Calculated properties

(010) Cd2HgTe3 surface (space group Imm2), t_film = 6.9 Å by optB86b-vdW → electron affinity 4.11 eV
TiCl2 (titanium dichloride) (space group Fmm2), nanosheet, 3-layer by MS1 → electron affinity 3.23 eV
(11-20) Rb3OI surface (space group P63/mmc), t_film = 15.4 Å by r²SCAN+D4 → electron affinity 0.78 eV
(11-20) Sr3SSe2 surface (space group P-3m1), t_film = 6.5 Å by DFT (LDA) → electron affinity 2.43 eV
(110) InSnI3 surface (space group C2/m), t_film = 8.6 Å by HISS+SOC → electron affinity 3.33 eV
AcFBrI (space group R3m), nanosheet, 2-layer by optB86b-vdW (remark: doubtful) → electron affinity 3.18 eV
NiWO4 (nickel tungstate) (space group P21/c), (001)-oriented surface, t_film = 5.0 Å by r²SCAN+SOC → electron affinity 4.97 eV
(11-20) ordered LaPtSb0.5P0.5 surface (space group P3m1), t_film = 6.6 Å by DFT-HSE06 (remark: doubtful: this k-mesh is coarse for a metal) → electron affinity 3.54 eV
(100) ordered Cd0.6Zn0.4Se0.2Te0.8 surface (space group I-4m2), t_film = 6.6 Å by DFT-PBEsol → electron affinity 4.00 eV
KBrF6 (space group R-3m), (11-20) surface, 11.5 Å film by DFT-PBEsol → electron affinity 4.71 eV
(100) Cs2MgCl4 surface (space group I4/mmm), t_film = 12.6 Å by DFT-PBEsol → electron affinity 1.59 eV
CdTe (cadmium telluride) (space group P42/mnm), (001)-oriented surface, t_film = 11.5 Å by vdW-DF-cx → electron affinity 3.72 eV; vs experiment: CdTe (F-43m): electron affinity = 4.28 eV (p-type)